{"compound": "Fr₂NiBr₅", "space_group": "#107", "method": "r2SCAN+U+rVV10", "site moments (Ni) [μB]": 1.27}